the reaction Ru(C6H6)(chd)* → Ru(C6H6)* + chd* on Ru(10-15) precovered with 5.9 CO per nm², 1.69 nm² cell, chd: 1,3-cyclohexadiene
functional: optB88-vdW//rev-vdW-DF2
remark: the same calculation in rev-vdW-DF2 missed its lab check on clean surfaces' barriers; the barrier may be too high, as the path starts above the reactants' lowest state; any barrier to entering the layer is left out; DFT didn't follow the whole path
energy of the transition state relative to the gas-phase reactant: -1.88 eV